Simulation summary

formula, space group, system, theory, remark, result
"Ta2O5 (amorphous, 4.7 surface OH per nm²)", -, "surface Ta atom (bonded to 5 O, and to Br of the adsorbate; 1.9 Å below the adsorbate-free surface's top heavy atom) beside reacted HBr (split into Br (on Ta) and H (on O)), coverage 0.79 per nm²", PBEsol ΔSCF on r2SCAN+rVV10 geometries, "its lab check passed, but had no case like this; one small patch, and a learned potential made the glass; the surface is metastable, as it has a lower form; other products may be lower; less sure for a transition metal in a compound", core-level Ta 4f7/2 binding-energy shift (relative to the substrate's own line) -0.01 eV
cubic niobium monocarbide, "Fm-3m, No. 225", Nb-site In, optB86b-vdW on r2SCAN geometries, not checked against measurements, solution energy (against bulk In and bulk Nb) 5.13 eV
trivalent Ge center back-bonded to two Ge atoms and one O atom near the Ge(001)/SiO2 interface, -, "0.6 Å into the Ge from interface 1, total charge 0, reaction: Ge• + HCl → Ge-Cl + H", LC-ωPBE, "one path at one site in one model; a route with other bond changes is lower; the released atom ends up bonded, not free; an end point may not be fully relaxed; may include a change elsewhere in the stack; more than one step, with one saddle converged; not checked against measurements", reverse barrier 1.25 eV
the aqueous cleavage of the Si-O bond of Si(CH3)2(OH)-OSiH3 (a cluster model of a low-k organosilicate) by H3PO4 with H3O⁺, -, "3 further explicit waters, etchant at 1 mol/L, its parts already together, direct path with no adduct", LC-ωPBE-D3(BJ)/SMD//B3LYP-D4, this method missed its lab check, "Gibbs energy barrier at 25 °C (largest rise from the reactants or any minimum reached first) 85.1 kJ/mol; log10 of the Eyring rate per bond in s⁻¹ (25 °C, 1 mol/L of preassociated etchant) -2.1"
Y atom inserted into amorphous Ir45Ta55, -, "relaxed from the largest voids, mean over sites", r2SCAN, a learned potential made the glass, Bader charge of Y (at rest) 1.57 e; Bader volume of Y (at rest) 13.8 Å³; magnetic moment of Y (at rest) 0 μB; distance from Y to its nearest atom (at rest) 2.77 Å
CdI2-type hafnium disulfide, -, "Hf-site Ca, with the pure elements as reservoirs", HSE06, not converged with the cell's size; a hybrid suits this metal reservoir poorly; not checked against measurements, formation energy with Fermi level at valence band top (charge -1) 4.03 eV
"Mo(110), with half a layer of O in threefold hollows (2×1)", -, "Ti atom (in C9H21O3Ti; bonded to 3 O, and to 2 O of the surface) of reacted Ti(OiPr)4 (split into C9H21O3Ti (on Mo and O) and C3H7O (on Mo)), coverage 0.55 per nm²", PBEsol ΔSCF on r2SCAN+rVV10 geometries, not checked against measurements; other products may be lower; less sure for a transition metal in a compound, "core-level Ti 2p3/2 binding-energy shift (relative to Ti bonded to 4 O in gaseous Ti(OiPr)4, after adding the adsorbate-free surface's work function) -0.81 eV"
α-cristobalite SiO2(101) surface with 4.9 single silanol groups per nm², -, "band of the bend of OH bonded to Si (mixed with the motion of the slab's own bonds; the lower in wavenumber of 2 such; one mode per cell) at the reacting site after the step O-H* + SiH2I2 → O-SiH2I* + HI, 1.6 nm² cell", r2SCAN+rVV10, "the product may have lower forms; less sure, as it couples to atoms that were held", share of the named motion in the band 58 %
w-aluminum nitride, -, "Al-site Ru, charge 0, spin 1/2, about C1 symmetry, nucleus: Al with 4 N at 1.86 to 1.89 Å, 3.21 Å from the atom with the most spin", PBEsol on HSE06 geometries, the isotropic part lacks core polarization, isotropic ²⁷Al hyperfine coupling a 29.2 MHz; axial ²⁷Al hyperfine coupling b (A∥ = a + 2b) 1.73 MHz
the aqueous cleavage of the Si-Ge bond of Si(GeH3)2(OH)-GeH3 (a cluster model of SiGe) by HF2⁻ with NH4⁺, -, "3 further explicit waters, etchant at 1 mol/L, its parts already together, associative path", PBE0-D3(BJ)/SMD//B3LYP-D4, this method missed its lab check; ωB97M-V's barriers for Ge and SiGe are far above those from measured etch rates, "Gibbs energy barrier at 25 °C (largest rise from the reactants or any minimum reached first) 66.9 kJ/mol; log10 of the Eyring rate per bond in s⁻¹ (25 °C, 1 mol/L of preassociated etchant) 1.1"
hydroxylated α-Al2O3 (0001) facet with bridge-bonded OH at a surface concentration of 15.3/nm², -, "Cl atom (in Cl2Zr; bonded to Zr; one of 2 alike) of the adsorbed product of the step O-H* + O-ZrCl3* → (O)2ZrCl2* + HCl (earlier: ZrCl4 binds at O-H and loses Cl as HCl), coverage 0.73 per nm²", PBEsol ΔSCF on r2SCAN+rVV10 geometries, not checked against measurements; the product may have lower forms, core-level Cl 2p3/2 binding-energy shift (relative to Cl bonded to Zr in gaseous ZrCl4) -3.39 eV
amorphous In-Ga-Zn oxide (In:Ga:Zn = 2:3:1), -, "O atom (neighbours Ga at 1.96 Å (which has 4 O), In at 2.22 Å (5 O), In at 2.27 Å (5 O), In at 2.30 Å (6 O); 2.42 Å from the defect) at an O vacancy (charge +2; the missing O was bonded to 4 In; nearest metals In at 2.2 Å, In at 2.4 Å, In at 2.6 Å, Ga at 2.7 Å and In at 2.8 Å)", r2SCAN with half a core hole, such values missed their lab check; a learned potential made the glass, shift of the onset of the O K-edge absorption (relative to the same atom without the defect) 0.09 eV; shift of the centroid of the O K-edge absorption (relative to the same atom without the defect) -0.09 eV
amorphous InGaZnO4 (cooled at 3 K/ps), -, "Ga atom (neighbours O at 1.80, 1.84 and 1.91 Å; H at 1.59 Å; nearest metal Ga at 3.02 Å; 1.59 Å from the defect) at an O vacancy with one H 3.4 Å away (charge -1; as H on metal; the missing O was bonded to 2 Ga and 2 Zn; the metals nearest to the vacant site are Zn at 1.3 Å, Zn at 1.6 Å, Ga at 2.3 Å, In at 2.8 Å and Ga at 3.2 Å)", r2SCAN ΔSCF, "not checked against measurements; a learned potential made the glass; it may ionize in a larger cell; metals trap two of the electrons, and in HSE06 such forms are almost never as stable as charge +1; without the cell's charged background, about 0.2 eV higher per unit of positive charge", core-level Ga 2p binding-energy shift (relative to its element's mean in the defect-free film) -0.34 eV
the first intermediate in the aqueous cleavage of the Si-Ge bond of Si(GeH3)2(OH)-GeH3 (a cluster model of SiGe) by HF2⁻ with NH4⁺, -, "3 further explicit waters, etchant at 1 mol/L, its parts already together, associative path; at this point: adduct", ωB97M-V/SMD//B3LYP-D4, -, Si-Ge Wiberg bond order (bond to the leaving group) 0.70; intrinsic atomic orbital charge on the central Si 0.92 e; intrinsic atomic orbital charge on the leaving Ge -0.05 e; Si-F Wiberg bond order (new bond) 0.37
zinc-blende SiGe, F-43m, "Mn on Si's site, an ordered alloy, charge +1, spin 1, about Td symmetry, nucleus: Mn with 4 Ge at 2.51 Å, part of the defect and with the most spin", HSE06, not checked against measurements; may be spin-contaminated, quadrupole coupling eQVzz/h of ⁵⁵Mn 0.00 MHz
a-InGaZnO (In:Ga:Zn = 3:2:1), -, "O atom (bonded to 2 In and 1 Ga; 3.05 Å from the defect) at an O vacancy (charge 0; the missing O was bonded to 3 In and 1 Ga; nearest metals In at 1.9 Å, In at 2.1 Å, In at 2.4 Å, Ga at 2.4 Å and Ga at 3.7 Å)", LAK on r2SCAN geometries, such values missed their lab check; a learned potential made the glass; it may ionize in a larger cell, quadrupole coupling C_Q of ¹⁷O 4.66 MHz